Simulation summary

At the DFT (r2SCAN) level, the Si 2p core level of YRh2Si2 (space group I4/mmm, #139) (reference: silicon, in space group 227) shows a binding energy from the Fermi level of 98.91 eV, a binding energy shift of 0.12 eV, an initial state part of the shift of 0.38 eV and a screening part of the shift of -0.26 eV.